According to TM, a neutral Al vacancy in InGa2AlO6 (R-3) (40-atom cell) has a net spin moment of the cell of 3 μB and a largest spin moment on one atom of 0.268 μB.

According to r2SCAN+rVV10, yttrium substituting for tungsten (Y_W) in NiWO4 (P2/c) (substituted fraction x = 1/4) (remark: not the ground state) has a net spin moment of the cell of 5 μB and a largest spin moment on one atom of 1.621 μB.

According to r2SCAN+D3(BJ), a neutral missing niobium atom (v_Nb) in NbOBr3 (P-42_1m) (40-atom supercell) has a net spin moment of the cell of 1 μB and a largest spin moment on one atom of 0.415 μB.

According to PBEsol, tellurium substituting for calcium (Te_Ca) (site 2 of 2) in Ca3V2O8 (C2/m) (substituted fraction x = 1/12) has a net spin moment of the cell of 2 μB.

According to r2SCAN, strontium substituting for cesium (Sr_Cs) (site 2 of 3) in Cs3KS2 (P-4m2) (substituted fraction x = 1/12) (remark: doubtful) has a net spin moment of the cell of 0.108 μB and a largest spin moment on one atom of 0.006 μB.

At the PBEsol+SOC level, nitrogen substituting for oxygen (N_O) (next to 2 Ge and 1 Ti) in TiGeO4 (Pmc2_1) (substituted fraction x = 1/16) shows a net spin moment of the cell of 1 μB, a largest spin moment on one atom of 0.531 μB and a largest orbital moment on one atom, in size of 0.000 μB.

According to MS0, I substituting for Se in CsCuCdSe2 (Cmme) (1 in 12) (remark: doubtful: the moment doesn't fit the electron count, so bands are partly filled on this k-mesh) has a net spin moment of the cell of 0.839 μB and a largest spin moment on one atom of 0.094 μB.

At the AM05 level, silicon substituting for phosphorus (Si_P) in Ga6N3P2As (C222) (substituted fraction x = 1/4) (remark: doubtful) shows a net spin moment of the cell of 0.111 μB and a largest spin moment on one atom of 0.015 μB.

At the PBEsol level, Ga substituting for C in Cs2MgFeC6N6 (Fm-3m) (1 in 12) (remark: doubtful: the cell isn't fully relaxed) shows a net spin moment of the cell of 1 μB and a largest spin moment on one atom of 0.522 μB.

According to PBEsol, a neutral interstitial fluorine atom (F_i) in K3GeSe3 (C2/m) (28-atom supercell) has a net spin moment of the cell of 1 μB and a largest spin moment on one atom of 0.217 μB.

According to r2SCAN, a neutral missing bismuth atom (v_Bi) in BiN9 (P-1) (40-atom supercell) has a net spin moment of the cell of 3 μB and a largest spin moment on one atom of 0.226 μB.

According to r2SCAN, fluorine substituting for oxygen (F_O) (next to 2 Ge) in Ba2CuGe2O7 (P-42_1m) (substituted fraction x = 1/28) has a net spin moment of the cell of 3 μB and a largest spin moment on one atom of 0.555 μB.

At the PBEsol level, vanadium substituting for aluminum in Rh2O3(II)-type Al2O3 (substituted fraction x = 1/16) shows a net spin moment of the cell of 2 μB.

According to r2SCAN, phosphorus substituting for tellurium (P_Te) in CsTe (Pbam) (substituted fraction x = 1/16) has a net spin moment of the cell of 1 μB and a largest spin moment on one atom of 0.422 μB.

According to LDA, a neutral Si vacancy (site 9 of 13) in GeSi13 (R3m) (42-atom cell) (remark: doubtful: a label or description may not fit the structure that was computed) has a net spin moment of the cell of 0.008 μB and a largest spin moment on one atom of 0.001 μB.

At the r2SCAN level, a neutral missing iodine atom (v_I) (site 2 of 2) in RbScTl2I6 (R3) (30-atom supercell) shows a net spin moment of the cell of 1 μB and a largest spin moment on one atom of 0.492 μB.

According to PBEsol, the neutral manganese self-interstitial (Mn_i) in K2H2MnOF5 (P2_1/m) (44-atom supercell) (remark: not the ground state) has a net spin moment of the cell of 23 μB.

According to r2SCAN, titanium substituting for calcium (Ti_Ca) in alpha-CaF2 (substituted fraction x = 1/16) has a net spin moment of the cell of 2 μB and a largest spin moment on one atom of 1.610 μB.

According to r2SCAN, bismuth substituting for lead (Bi_Pb) (site 1 of 2) in KTlPb2Br6 (R3) (substituted fraction x = 1/6) has a net spin moment of the cell of 1 μB and a largest spin moment on one atom of 0.403 μB.

At the r2SCAN level, a neutral missing calcium atom (v_Ca) in Cs2CaSe2 (C2/c) (30-atom supercell) (remark: doubtful) shows a net spin moment of the cell of 1.951 μB.

According to SCAN, a sodium atom occupying a scandium lattice site in Sc6WO12 (No. 148) (16.7% Na-doped) has a net spin moment of the cell of 2 μB and a largest spin moment on one atom of 0.622 μB.

According to r2SCAN+rVV10, a neutral missing indium atom (v_In) (site 6 of 7) in In7GaTe2Se6 (P3m1) (48-atom supercell) (remark: doubtful) has a net spin moment of the cell of 0.333 μB and a largest spin moment on one atom of 0.024 μB.

At the LDA level, a neutral missing indium atom (v_In) (site 5 of 6) in In6GaNAs6 (Cm) (42-atom supercell) (remark: doubtful) shows a net spin moment of the cell of 0.492 μB and a largest spin moment on one atom of 0.053 μB.

At the PBEsol level, antimony substituting for selenium (Sb_Se) in Hg4SeTe3 (P-4m2) (substituted fraction x = 1/4) (remark: doubtful) shows a net spin moment of the cell of 0.229 μB and a largest spin moment on one atom of 0.022 μB.

According to PBEsol, arsenic substituting for selenium (As_Se) in MgAl2Se4 (I-4) (substituted fraction x = 1/20) has a net spin moment of the cell of 1 μB and a largest spin moment on one atom of 0.383 μB.

According to PBEsol, the neutral arsenic self-interstitial (As_i) in Al5As3Se3 (Pm) (33-atom supercell) (remark: doubtful: the moment doesn't fit the electron count, so bands are partly filled on this k-mesh) has a net spin moment of the cell of 0.833 μB and a largest spin moment on one atom of 0.156 μB.

At the TASK level, indium substituting for silicon (In_Si) (site 2 of 2) in alpha-Si3N4 (substituted fraction x = 1/12) shows a net spin moment of the cell of 1 μB and a largest spin moment on one atom of 0.223 μB.

At the r2SCAN+D3(BJ) level, a neutral missing sulfur atom (v_S) (site 2 of 2) in ZrSSe (Pmn2_1) (24-atom supercell) (remark: doubtful: the moment doesn't fit the electron count, so bands are partly filled on this k-mesh) shows a net spin moment of the cell of 1.773 μB and a largest spin moment on one atom of 0.236 μB.

According to HSE06, a neutral Ti vacancy in a sheet of Ti2ZrMoTe8 (24-atom cell) (remark: not the ground state; doubtful) has a net spin moment of the cell of 2.47 μB.

According to PBEsol, a neutral missing chromium atom (v_Cr) (site 2 of 2) in ScCr2AlS6 (R3) (30-atom supercell) has a net spin moment of the cell of 12 μB and a largest spin moment on one atom of 2.658 μB.

At the r2SCAN+rVV10 level, a neutral interstitial cobalt atom (Co_i) in Ba2LaRuO6 (R-3) (30-atom supercell) (remark: not the ground state) shows a net spin moment of the cell of 8 μB and a largest spin moment on one atom of 1.554 μB.

At the PBEsol level, a neutral missing boron atom (v_B) in BaAlBO3F2 (P6_3/m) (48-atom supercell) shows a net spin moment of the cell of 3 μB and a largest spin moment on one atom of 0.809 μB.